- AgTlSnCl5F (space group P1): r2SCAN computed band gap Eg 2.6 eV
- CaGaTaO₅ (space group No. 15): DD-PBE0 computed band gap Eg 6.1 eV
- Ir₂PdGe₃ (space group No. 123): HSE12+SOC computed band gap Eg 0.0 eV
- Ca₂MgGa₃ (space group No. 166), with the lattice vectors of Ca₂MgAl₃: vdW-DF3-opt1 computed band gap Eg 0.0 eV
- La₃ScS (space group No. 221): r2SCAN-L computed band gap Eg 0.0 eV
- NiIr₇ (space group No. 225): PBEsol+SOC computed band gap Eg 0.0 eV
- zinc-blende BeO: HISS computed band gap Eg 9.7 eV [experimental value: BeO (P63mc): band gap = 10.59 eV (ground-state structure, not zinc-blende)]
- Al₂SSe₂ (space group No. 9): DSH computed band gap Eg 4.3 eV
- Ti₃Nb (space group No. 63): PBEsol computed band gap Eg 0.0 eV [experimental value: Ti3Nb (phase not stated): band gap = 0 eV (a metal, no gap)]
- ordered In₀.₁₂₅Ga₀.₁₂₅Al₀.₇₅N (space group No. 156): WC computed band gap Eg 1.2 eV
- Cs₂CdBr (space group No. 63): PBEsol computed band gap Eg 0.0 eV
- Ti₂W (space group No. 139): HSE06 computed band gap Eg 0.0 eV
- CsRbLiInH₆ (space group No. 156), -1.6% (0001) biaxial strain: HISS+SOC computed band gap Eg 3.1 eV
- NaGaS₂ (space group No. 164): GW (G0W0 from HSE06) computed band gap Eg 3.2 eV
- ZrW₂S₅Se (space group No. 8), at a pressure of 4.5 GPa: HSE06 computed band gap Eg 0.0 eV
- Cs₃NbO₄ (space group No. 44): TASK computed band gap Eg 6.4 eV